Simulation summary

C2ON2 (Pbcn), temperature: 300
functional: HSE06
largest principal value of the lattice thermal conductivity tensor at room temperature (HSE06, phonon BTE): 186.86 W/m-K
isotopically pure mean κ_L at room temperature (HSE06, BTE): 160.13 W/m-K
four-phonon scattering rate normalized to the total rate for heat-carrying phonons at room temperature (BTE at the HSE06 level): 2.5 %
phonon mean-free-path at a normalised accumulated thermal conductivity of 0.5 at room temperature (Peierls–Boltzmann equation, HSE06): 361.9 nm
lattice thermal conductivity along the a axis at room temperature from the Boltzmann transport equation with HSE06: 118.71 W/m-K
κ_ph,b (300 K, HSE06 BTE): 170.77 W/m-K

CuAu3Ga3AlTe8 (P-4), temperature: 600, bands: hse06, carriers: holes, doping: 19
functional: AMSET without the carriers' screening of phonons (r²SCAN's bands fitted to HSE06's, with spin-orbit coupling)
AMSET-predicted Seebeck coefficient α at n_h = 10¹⁹ cm⁻³ and T = 600 K: 343 μV/K
(S²σ)_max for hole doping (AMSET, T = 600 K): 21.5 μW/(cm K²)
(S²σ)_max for hole doping along the highest-PF axis (AMSET, T = 600 K): 22.8 μW/(cm K²)
p-type power factor anisotropy at 600 K (AMSET, best-axis peak over worst-axis value at the same doping): 1.2
maximum p-type thermoelectric figure of merit at 600 K (assumed κ_L): 0.80

Ti5CN4 (I4/m)
functional: r2SCAN
bulk resistivity at room temperature: 17 μΩ cm

Lu5Y5Ni4Pt4Cu2Pb2Sb8 (I-4)
functional: r2SCAN
formation energy: -1.0 eV atom⁻¹

HgPb (P63/mmc)
functional: r2SCAN
calculated band-gap energy: 0.0 eV

V2Mo6MnFe (R3m)
functional: r2SCAN
maximum local magnetic moment: 2.91 μB
magnetic polarization J: 0.20 T
unsigned degree of spin polarisation at E_F: 3 %

Zn4SbAsI2 (I-42m), temperature: 900, bands: hse06, doping: 19
functional: Boltzmann transport at a constant relaxation time (r²SCAN's bands fitted to HSE06's, with spin-orbit coupling)
thermoelectric power from the band structure alone for 10¹⁹ electrons/cm³ at 900 K: -329 μV/K
conductivity effective mass m*_c for 10¹⁹ cm⁻³ n-type doping at 900 K: 0.29 m_0
n-type complexity factor N_v*K* at 900 K and n = 10¹⁹ cm⁻³: 1.8
doping-optimized n-type power factor at 900 K for a 10 fs scattering time: 37.8 μW/(cm K²)
(S²σ)_max for electron doping along the highest-PF axis (CRTA, τ = 10 fs, T = 900 K): 38.5 μW/(cm K²)
n-type power factor anisotropy at 900 K (best-axis peak over worst-axis value at the same doping): 1.0

Al2BiP (I-42d)
functional: r2SCAN
magnetic moment: 0.0 Bohr magnetons per atom

4H-AlN (P6_3mc)
functional: r²SCAN+rVV10
maximum directional lattice thermal conductivity at room temperature from the Boltzmann transport equation with r2SCAN: 263.35 W/m-K

MgHf6N8 (Fm-3m)
functional: r²SCAN, from the optical spectrum
intraband plasma frequency: 5.32 eV

Pa3Tc2PdSn3 (P-62m)
functional: r2SCAN
calculated band-gap energy: 0.0 eV

Ba2Re2O9 (P2_12_12_1)
functional: PBEsol
magnetic moment: 0.0 Bohr magnetons per atom